First-principles data

## W2Mo (Fmmm)
DFT (r2SCAN) results
volume: 16 Å³/atom